Within r2SCAN+rVV10, a-SiCaON (31.2 at.% Si, 6 at.% Ca, 51.5 at.% O and 11.3 at.% N) (remark: a learned potential made the glass) is found to have a mean Born charge (Ca) of 2.35 e, a mean Born charge (N) of -2.06 e, a mean Born charge (O) of -1.74 e and a mean Born charge (Si) of 3.17 e. Within r2SCAN+rVV10, amorphous zinc tungsten oxide (Zn0.8W0.2O1.4) (remark: a learned potential made the glass) is found to have a mean Born charge (O) of -1.96 e, a mean Born charge (W) of 5.04 e and a mean Born charge (Zn) of 2.18 e. a-HfLaSiON (27.4 at.% Hf, 9 at.% La, 2.7 at.% Si, 34.7 at.% O and 26.1 at.% N) was studied in r2SCAN+rVV10 (remark: a learned potential made the glass), where its mean Born charge (Hf) equals 4.65 e, its mean Born charge (La) equals 4.27 e, its mean Born charge (N) equals -3.19 e, its mean Born charge (O) equals -2.65 e and its mean Born charge (Si) equals 3.27 e. Within r2SCAN+rVV10, a-IGTO (Sn:Ga:In = 43:36:21) (remark: a learned potential made the glass) is found to have a mean Born charge (Ga) of 3.03 e, a mean Born charge (In) of 3.32 e, a mean Born charge (O) of -2.06 e and a mean Born charge (Sn) of 4.03 e. Within r2SCAN+rVV10, amorphous silicon lanthanum strontium oxide (La/(Si+La+Sr) = 0.35, Sr/(Si+La+Sr) = 0.09) (remark: a learned potential made the glass) is found to have a mean Born charge (La) of 4.00 e, a mean Born charge (O) of -1.95 e, a mean Born charge (Si) of 3.16 e and a mean Born charge (Sr) of 2.53 e. amorphous indium gallium hafnium oxide (In0.78Ga0.13Hf0.09O1.545) was studied in r2SCAN+rVV10 (remark: a learned potential made the glass), where its mean Born charge (Ga) equals 2.94 e, its mean Born charge (Hf) equals 4.84 e, its mean Born charge (In) equals 3.29 e and its mean Born charge (O) equals -2.19 e. Within r2SCAN+rVV10, amorphous La53Zr40Te7 oxide (remark: a learned potential made the glass) is found to have a mean Born charge (La) of 4.16 e, a mean Born charge (O) of -2.56 e, a mean Born charge (Te) of 3.79 e and a mean Born charge (Zr) of 4.91 e. a-HfLaSiON (29.5 at.% Hf, 6.2 at.% La, 3.1 at.% Si, 34.2 at.% O and 26.9 at.% N) was studied in r2SCAN+rVV10 (remark: a learned potential made the glass), where its mean Born charge (Hf) equals 4.69 e, its mean Born charge (La) equals 4.34 e, its mean Born charge (N) equals -3.16 e, its mean Born charge (O) equals -2.65 e and its mean Born charge (Si) equals 3.37 e. a-Si0.392C0.486N0.122:H (26 at.% H, mass density 1.934 g cm⁻³) was studied in r2SCAN+rVV10 (remark: a learned potential made the glass), where its mean Born charge (C) equals -1.30 e, its mean Born charge (H) equals -0.07 e, its mean Born charge (N) equals -2.18 e and its mean Born charge (Si) equals 2.34 e. amorphous niobium tantalum titanium oxide (Nb0.78Ta0.15Ti0.07O2.465) was studied in r2SCAN+rVV10 (remark: a learned potential made the glass), where its mean Born charge (Nb) equals 6.32 e, its mean Born charge (O) equals -2.54 e, its mean Born charge (Ta) equals 6.34 e and its mean Born charge (Ti) equals 5.48 e. Within r2SCAN+rVV10, a-HfAlZrON (29.7 at.% Hf, 5.8 at.% Al, 3.1 at.% Zr, 35.6 at.% O and 25.8 at.% N) (remark: a learned potential made the glass) is found to have a mean Born charge (Al) of 2.96 e, a mean Born charge (Hf) of 4.82 e, a mean Born charge (N) of -3.22 e, a mean Born charge (O) of -2.62 e and a mean Born charge (Zr) of 5.12 e. Within r2SCAN+rVV10, amorphous Hf80Ta15Zr5 oxide (remark: a learned potential made the glass) is found to have a mean Born charge (Hf) of 5.06 e, a mean Born charge (O) of -2.51 e, a mean Born charge (Ta) of 5.96 e and a mean Born charge (Zr) of 5.11 e. amorphous boron aluminum phosphorus oxide (Al/(B+Al+P) = 0.32, P/(B+Al+P) = 0.23) was studied in r2SCAN+rVV10 (remark: a learned potential made the glass), where its mean Born charge (Al) equals 2.83 e, its mean Born charge (B) equals 2.23 e, its mean Born charge (O) equals -1.57 e and its mean Born charge (P) equals 3.48 e. amorphous hafnium germanium oxide (Hf0.74Ge0.26O2) was studied in r2SCAN+rVV10 (remark: a learned potential made the glass), where its mean Born charge (Ge) equals 3.74 e, its mean Born charge (Hf) equals 4.95 e and its mean Born charge (O) equals -2.32 e. amorphous lead tantalum oxide (Ta/(Pb+Ta) = 0.5) was studied in r2SCAN+rVV10 (remark: a learned potential made the glass), where its mean Born charge (O) equals -2.48 e, its mean Born charge (Pb) equals 3.16 e and its mean Born charge (Ta) equals 5.54 e. amorphous hafnium yttrium silicon oxide (Y/(Hf+Y+Si) = 0.27, Si/(Hf+Y+Si) = 0.1) was studied in r2SCAN+rVV10 (remark: a learned potential made the glass), where its mean Born charge (Hf) equals 4.83 e, its mean Born charge (O) equals -2.39 e, its mean Born charge (Si) equals 3.47 e and its mean Born charge (Y) equals 3.91 e.